We ran PET-OMat-S (machine-learned potential) on BiNb2SbS4 (space group P-3m1) (+1% biaxial strain in the (0001) plane) and found that its ΔE vs. the undeformed cell is 2.746 meV atom⁻¹ and its mean in-plane stress σ$_{∥}$ (positive = tensile) is 1.994 GPa. When Co3 Ge1 Mo1 Si3 (space group R3) (at 4 GPa) is calculated with PBEsol, the volume is 11.8 Å3/atom. When Al2 O6 Pb1 Zr1 (space group Imm2) is calculated with PBE, the crystal density is 6.857 g/cm³, the mean distance to the closest neighbouring atom is 1.985 Å, the unit-cell parameter a is 5.434 Å, the lattice constant b is 7.534 Å, the unit cell dimension c is 5.305 Å and the average Zr-site bond length (5 nearest neighbors) is 2.139 Å. We ran PET-MAD-S 1.6 (machine-learned potential) on Al1 Cu1 O6 Ti2 (space group R3) (-2.25% biaxial strain in the (0001) plane) and found that its ΔE vs. the undeformed cell is 14.57 meV atom⁻¹ and its mean in-plane stress σ$_{∥}$ (positive = tensile) is -10.68 GPa. When ordered CoSi$_{0.25}$Ge$_{0.75}$ (space group R3) (+3% biaxial strain in the (0001) plane) is calculated with PBE, the unit-cell parameter a is 6.698 Å, the unit cell dimension c is 7.752 Å, the crystal density is 7.968 g/cm³, the mean distance to the closest neighbouring atom is 2.348 Å, the shortest Ge nearest-neighbour distance is 2.410 Å and the longest center-to-vertex distance in the Ge coordination polyhedron is 2.963 Å. We ran r2SCAN on Ag1 Cu1 In5 Sn1 (space group P4mm) (at 0.5 GPa) and found that its unit-cell parameter a is 3.181 Å, its unit cell dimension c is 17.82 Å, its crystal density is 7.958 g/cm³, its mean distance to the closest neighbouring atom is 2.987 Å, its shortest Cu nearest-neighbour distance is 2.818 Å and its longest center-to-vertex distance in the Cu coordination polyhedron is 2.819 Å. When ordered Sn$_{0.125}$Si$_{0.375}$Ge$_{0.5}$ (space group Amm2) is calculated with revTPSS, the calculated E$_{g}$ is 0.00 eV. When FePt (space group R-3m) is calculated with PBE, the mean density of states in a window of roughly ±0.2 eV centred on E$_{F}$ is 0.755 states/eV per atom, the mean Fermi velocity ⟨v$_{F}$⟩ is 4.455 10⁵ m/s, the spin polarization near E$_{F}$ is -51.23 % and the largest on-site spin moment is 2.913 μ_B. When FePt (CuAuI type, P4/mmm) is measured, the ordered moment is 2.8 μB (for Fe, 300 K, ordered, moment parallel to c, neutron diffraction).